Calculated properties

amorphous InGaZnO4 with 6.9 OH per nm², C atom (bonded to 2 O and C) of intact adsorbed acetic acid, coverage 0.86 per nm² by PBEsol ΔSCF on r²SCAN+rVV10 geometries (remark: its lab check passed, but had no case like this; one small patch, and a learned potential made the glass; the surface is metastable, as it has a lower form; less sure, as electrons probably drifted into a level that the hole pulls down) → core-level C 1s binding energy (from the vacuum level of the adsorbate-free surface, calibrated to one measured line) 293.83 eV
(111)-oriented CoSi2 with a bare surface ending in the atomic planes Si, Co, Si, C atom (bonded to O and W, and to Co of the surface) of intact adsorbed W(CO)6, adsorbed at a surface density of 0.91 × 10¹⁴ per cm² by RPBE ΔSCF on r²SCAN+rVV10 geometries (remark: its lab check passed, but had no case like this; partly dissociated, with a bond stretched by over 18%; at best metastable, as a reacted form is lower) → core-level C 1s binding energy (from the Fermi level, calibrated to one measured line) 285.20 eV
Rh(111) (clean surface), C atom (bonded to F, and to 3 Rh of the surface) of intact adsorbed CF, adsorbed at a surface density of 1.01 × 10¹⁴ per cm² by PBEsol ΔSCF on r²SCAN+rVV10 geometries (remark: its lab check passed, but had no case like this) → core-level C 1s binding energy (from the Fermi level, calibrated to one measured line) 285.63 eV
gaseous tris(acetylacetonato)aluminium (Al(acac)3), C atom (bonded to 3 H and C; one of 6 alike), isolated molecule by PBEsol ΔSCF on r²SCAN+rVV10 geometries (remark: its lab check passed, but lacked some of these elements) → core-level C 1s binding energy (from the vacuum level, calibrated to one measured line) 290.45 eV, core-level C 1s binding-energy shift (relative to C bonded to 4 H in gaseous CH4) -0.39 eV
(101) face of alpha-cristobalite SiO2 carrying 4.9 hydroxyls per square nanometre as single silanols, C atom (in C2H6AlO; bonded to 2 H, C and Al) of the adsorbed product of the step O-AlEt2* + H2O → O-AlEt(OH)* + C2H6 (earlier: AlEt3 monomer binds at O-H and loses Et as C2H6), adsorbed at a surface density of 0.61 × 10¹⁴ per cm² by r²SCAN ΔSCF on r²SCAN+rVV10 geometries (remark: its lab check passed, but had no case like this; the product may have lower forms) → core-level C 1s binding energy (from the vacuum level of the adsorbate-free surface, calibrated to one measured line) 289.06 eV
Cu(111) (clean surface), C atom (in C3H7Cl2Si; bonded to 2 H and 2 C) of reacted Si(nPr)Cl3 (split into C3H7Cl2Si (on Cu) and Cl (on Cu)), adsorbed at a surface density of 1.14 × 10¹⁴ per cm² by RPBE ΔSCF on r²SCAN+rVV10 geometries (remark: its lab check passed, but had no case like this; other products may be lower) → core-level C 1s binding energy (from the Fermi level, calibrated to one measured line) 284.36 eV
bare Ru(0001), C atom (in C2H5S; bonded to 2 H, C and S) of the adsorbed product of the step EtSH → SEt* + H* (EtSH dissociates at a bond to H), coverage 0.99 per nm² by RPBE ΔSCF on r²SCAN+rVV10 geometries (remark: its lab check passed, but had no case like this; the product may have lower forms) → core-level C 1s binding energy (from the Fermi level, calibrated to one measured line) 284.94 eV
HfO2(-111) (monoclinic, hydroxylated, 2.3 terminal OH nm⁻² + 2.3 bridging OH nm⁻²), C atom (bonded to 3 H and Al; C-Al 1.98 Å) of intact adsorbed AlMe2Cl, adsorbed at a surface density of 0.76 × 10¹⁴ per cm² by HSE06 ΔSCF on r²SCAN+rVV10 geometries (remark: its lab check passed, but had no case like this) → core-level C 1s binding energy (from the vacuum level of the adsorbate-free surface, calibrated to one measured line) 288.38 eV
bare Pt(111), C atom (in C8H10O2Ru; bonded to 2 H, C and Ru; one of 2 alike) of the adsorbed product of the step Ru(dmbd)(CO)3 → Ru(dmbd)(CO)2* + CO* (dmbd = 2,3-dimethylbutadiene), coverage 0.94 per nm² by RPBE ΔSCF on r²SCAN+rVV10 geometries (remark: its lab check passed, but had no case like this; the program warned about the relaxation's electronic state; the product may have lower forms) → core-level C 1s binding energy (from the Fermi level, calibrated to one measured line) 283.36 eV
H-terminated Si(110) (one H per top-layer Si atom), C atom (in C5H9O2; bonded to H and 2 C) of reacted acetylacetone (enol) (turned into C5H9O2 (with H from the slab, on Si)), adsorbed at a surface density of 0.80 × 10¹⁴ per cm² by HSE06 ΔSCF on r²SCAN+rVV10 geometries (remark: other products may be lower) → core-level C 1s binding energy (from the vacuum level of the adsorbate-free surface, calibrated to one measured line) 288.73 eV
clean TiC(100) surface, surface C atom (bonded to 6 Ti; 2.2 Å below the surface's top heavy atom; one of 13 alike) by r²SCAN ΔSCF on r²SCAN+rVV10 geometries (remark: its lab check passed, but had no case like this) → core-level C 1s binding energy (from the Fermi level, calibrated to one measured line) 281.57 eV, core-level C 1s binding-energy shift (relative to the substrate's own line) 0.00 eV, initial-state part of the C 1s shift (relative to the substrate's own line) -0.10 eV, final-state (screening) part of the C 1s shift (relative to the substrate's own line) 0.10 eV
β-Si3N4(0001) surface with 6.0 NH2 and 6.0 NH groups per nm², C atom (in C12H27HfO3; bonded to 3 H and C; one of 9 alike) of the adsorbed product of the step N-H* + Hf(OtBu)4 → N-Hf(OtBu)3* + tBuOH, adsorbed at a surface density of 0.67 × 10¹⁴ per cm² by HSE06 ΔSCF on r²SCAN+rVV10 geometries (remark: its lab check passed, but had no case like this; the product may have lower forms) → core-level C 1s binding energy (from the vacuum level of the adsorbate-free surface, calibrated to one measured line) 288.96 eV
Ir(111) with a quarter monolayer of O adsorbed at fcc hollows in a (2×2) pattern, C atom (in C2F3O2; bonded to 2 O and C) of reacted CF3COOH (split into C2F3O2 (on Ir) and H (on O)), adsorbed at a surface density of 0.98 × 10¹⁴ per cm² by RPBE ΔSCF on r²SCAN+rVV10 geometries (remark: its lab check passed, but had no case like this; other products may be lower) → core-level C 1s binding energy (from the Fermi level, calibrated to one measured line) 287.18 eV
Al2O3 (amorphous, 7.2 surface OH per nm²), C atom (bonded to 2 H and 2 C; one of 2 alike) of intact adsorbed BuOH, adsorbed at a surface density of 0.90 × 10¹⁴ per cm² by HSE06 ΔSCF on r²SCAN+rVV10 geometries (remark: one small patch, and a learned potential made the glass; the surface is metastable, as it has a lower form) → core-level C 1s binding energy (from the vacuum level of the adsorbate-free surface, calibrated to one measured line) 290.41 eV
Mo(110) (clean surface), C atom (in C5O5W; bonded to O and W, and to 3 Mo of the surface; one of 3 alike) of the adsorbed product of the step W(CO)6 → W(CO)5* + CO*, adsorbed at a surface density of 0.89 × 10¹⁴ per cm² by RPBE ΔSCF on r²SCAN+rVV10 geometries (remark: its lab check passed, but had no case like this; the product may have lower forms) → core-level C 1s binding energy (from the Fermi level, calibrated to one measured line) 284.61 eV
bare NiSi (010) substrate (Pnma axes, b < a, c), C atom (bonded to 3 H and Al) of intact adsorbed AlMe2Cl, adsorbed at a surface density of 0.89 × 10¹⁴ per cm² by RPBE ΔSCF on r²SCAN+rVV10 geometries (remark: its lab check passed, but had no case like this; the thin slab distorts; the surface is metastable, as it has a lower form; at best metastable, as a reacted form is lower) → core-level C 1s binding energy (from the Fermi level, calibrated to one measured line) 283.64 eV
gaseous tetraethoxygermane (Ge(OEt)4), C atom (bonded to 3 H and C; one of 4 alike), isolated gas-phase molecule by PBEsol ΔSCF on r²SCAN+rVV10 geometries → core-level C 1s binding energy (from the vacuum level, calibrated to one measured line) 290.44 eV, core-level C 1s binding-energy shift (relative to C bonded to 4 H in gaseous CH4) -0.40 eV
clean RuAl(110) surface, C atom (in C2H5S; bonded to 2 H, C and S) of reacted EtSH (split into C2H5S (on Ru) and H (on Ru)), adsorbed at a surface density of 1.00 × 10¹⁴ per cm² by PBEsol ΔSCF on r²SCAN+rVV10 geometries (remark: its lab check passed, but had no case like this; other products may be lower) → core-level C 1s binding energy (from the Fermi level, calibrated to one measured line) 284.55 eV
hydroxylated monoclinic ZrO2(-111), with 4.5 bridging OH per nm², C atom (in C12H33HfN4; bonded to 3 H and N; one of 4 alike) of reacted Hf(NEtMe)4 (turned into C12H33HfN4 (with H from the slab, on O and Zr)), coverage 0.75 per nm² by r²SCAN ΔSCF on r²SCAN+rVV10 geometries (remark: its lab check passed, but had no case like this; other products may be lower) → core-level C 1s binding energy (from the vacuum level of the adsorbate-free surface, calibrated to one measured line) 290.24 eV
gaseous 3-hexyne, C atom (bonded to 3 H and C; one of 2 alike), isolated gas-phase molecule by RPBE ΔSCF on r²SCAN+rVV10 geometries → core-level C 1s binding energy (from the vacuum level, calibrated to one measured line) 290.54 eV, core-level C 1s binding-energy shift (relative to C bonded to 4 H in gaseous CH4) -0.30 eV
fully oxygen-covered TiN(111), with the O adatoms extending the N sublattice and a third of them carrying H, C atom (bonded to 2 H, C and Ga; one of 3 alike) of intact adsorbed GaEt3, adsorbed at a surface density of 1.08 × 10¹⁴ per cm² by RPBE ΔSCF on r²SCAN+rVV10 geometries (remark: its lab check passed, but had no case like this; an idealized termination; the hole is probably overscreened in this small cell) → core-level C 1s binding energy (from the Fermi level, calibrated to one measured line) 284.16 eV